Computed values

We ran DFT (r2SCAN) on YNiSi (P4/nmm) and found that its formation energy is -0.82 eV per atom.
When Ag₂GeSe₂Te (Cmc2₁) is calculated with DFT (PBEsol), the volume is 26.7 Å³ per atom.